First-principles data

formula	space group	method	result
C12H17N4O6P	Pmn21, orthorhombic	r2SCAN+rVV10	electron effective mass along c 1.6 m_e; electron effective mass along b 3.3 m_e
ErLi4Se8Y3	R-3m, rhombohedral	r²SCAN	electron effective mass in the ab plane 0.47 m_e; electron effective mass along c 0.60 m_e
Cs3Pm(PO4)2	P-3m1	r²SCAN	electron effective mass in the ab plane 0.72 m_e; electron effective mass along c 0.68 m_e
CeTh2O6	P-3m1	r²SCAN	electron effective mass in the ab plane 7.1 m_e
CeP2Rb3Se8	P21/c, monoclinic	r2SCAN+rVV10	conduction-band effective mass at 2° from [101] 2.8 m_e; conduction-band effective mass at 4° from [10−1] 20 m_e
MgO4V2	Cm, monoclinic	r2SCAN+U	electron effective mass along a 12 m_e; electron effective mass along b 18 m_e
Na2O8PWY	Ibca, orthorhombic	r²SCAN	electron effective mass along a 1.9 m_e; electron effective mass along b 5.1 m_e; electron effective mass along c 13 m_e
Ba4Pu3O10	I4/mmm	r²SCAN	electron effective mass in the ab plane 3.2 m_e; electron effective mass along c 8.1 m_e
P2-NaCoO2	P63/mmc	r2SCAN+U	electron effective mass in the ab plane 1.1 m_e; electron effective mass along c 1.8 m_e
BiO8RbS2	R-3, rhombohedral	r²SCAN	electron effective mass in the ab plane 1.7 m_e; electron effective mass along c 3.3 m_e
Li4PdCrO6	C2	r²SCAN	conduction-band effective mass at 10° from [10−1] 7.3 m_e; conduction-band effective mass at 10° from [101] 16 m_e; electron effective mass along b 16 m_e
BaS3Se	P21/m, monoclinic	r2SCAN+rVV10	effective electron mass at 3° to the a direction 0.36 m_e; electron effective mass along b 0.40 m_e; electron effective mass along a direction 3° from the reciprocal axis c* 0.93 m_e
BBr3Na	P21/c, monoclinic	r2SCAN+rVV10	electron effective mass along b 0.65 m_e; electron effective mass along a direction 17° from the reciprocal axis c* 0.84 m_e; effective electron mass at 17° to the a direction 2.8 m_e
Br2NpO2	I4/mmm, tetragonal	r2SCAN+rVV10	electron effective mass in the ab plane 1.5 m_e
CrO6PaRu	P-31c, trigonal	r2SCAN+U	electron effective mass in the ab plane 5.4 m_e; electron effective mass along c 8.2 m_e
K2(OH)Br	P21/m	r²SCAN	mn* at 2° to the bc-plane normal 0.43 m_e; electron effective mass perpendicular to that direction 0.44 m_e